We ran r²SCAN+SOC on hole transport in orthorhombic KMg(NH)(NH2) [No. 62] and found that its Seebeck coefficient at 300 K (doping 1e+18 per cm³) is 693 μV/K, its Seebeck coefficient at 300 K (doping 1e+19 per cm³) is 495 μV/K, its Seebeck coefficient at 300 K (doping 1e+20 per cm³) is 296 μV/K and its Seebeck coefficient at 300 K (doping 1e+21 per cm³) is 87 μV/K.

When monoclinic Sr5CaTe6 [No. 12] is calculated with r²SCAN+rVV10 and r²SCAN, the strongest infrared line is 129 cm-1, the strongest infrared line's intensity is 539 km/mol, the total infrared intensity is 2105 km/mol and the highest polar longitudinal frequency is 184 cm-1.

When hexagonal Gd2OSeF2 [No. 176] (T = 600 K) is calculated with r2SCAN meta-GGA, the median speed (heat carriers along the worst direction) is 1.7 km/s and the median lifetime (heat carriers along the worst direction) is 12 ps.

We ran r²SCAN+SOC on mobile electrons in laffittite (AgHgAsS3) and found that its Seebeck coefficient at 600 K (doping 1e+18 per cm³) is -531 μV/K, its Seebeck coefficient at 600 K (doping 1e+19 per cm³) is -334 μV/K, its Seebeck coefficient at 600 K (doping 1e+20 per cm³) is -150 μV/K and its Seebeck coefficient at 600 K (doping 1e+21 per cm³) is -57 μV/K.

We ran r²SCAN+rVV10 and r²SCAN on MgBe2Te3 [Cc] and found that its elastic constant (C44) is 26.1 GPa, its elastic constant (C55) is 23.0 GPa, its elastic constant (C66) is 29.3 GPa, its elastic constant (C15) is 8.8 GPa, its elastic constant (C25) is -6.9 GPa and its elastic constant (C35) is -0.4 GPa.

When monoclinic Mg2NbN3 [No. 15] is calculated with r2SCAN meta-GGA, the mean phonon frequency (Mg) is 317 cm-1, the mean phonon frequency (Nb) is 252 cm-1 and the mean phonon frequency (N) is 527 cm-1.

When PrAlH6 [R-3m] is calculated with r2SCAN meta-GGA (remark: has imaginary modes), the electronic permittivity is 5.90, the refractive index is 2.43, the birefringence is 0.024, the reflectance below the gap is 0.174, the electronic polarisability is 11.2 Å³ per formula unit and the highest polar longitudinal frequency is 1582 cm-1.

We ran HSE06 hybrid DFT on monoclinic Zn2TeS [No. 8] and found that its electronic permittivity is 6.36, its refractive index is 2.52, its birefringence is 0.017, its reflectance below the gap is 0.187 and its electronic polarisability is 14.5 Å³ per formula unit.